Calculated properties

Formula  Symmetry  System  Functional  Atomic p spin population ρp (PAW sphere) [electrons]
α-quartz SiO2  P3_221, trigonal  H in an interstitial position complexed with a N atom occupying an O lattice site (H_i–N_O), charge +1, spin 1/2, about C1 symmetry, nucleus: O with 2 Si at 1.59 to 1.63 Å, 2.62 Å from the atom with the most spin  HSE06 hybrid DFT  0.019